Calculated properties

At the HSE06 with spin-orbit coupling level, Pt2SeS3 in R-3m shows a calculated band gap Eg of 1.44 eV.

At the DFT (r2SCAN) level, rhombohedral CaLaH5 in R-3m shows a volumetric mass density of 3.56 g/cm3, an energy above the lowest-energy combination of other phases of 33 meV per atom and a cohesive energy of the solid of 3.18 eV atom⁻¹.

At the r²SCAN+rVV10 level, orthorhombic PbCu2SnTe3 in Pnma shows a mean atomic volume of 28.7 Å³/atom.

At the DFT (r2SCAN) level, trigonal HgAs2O6 in P-31m shows a calculated lowest direct bandgap of 2.17 eV.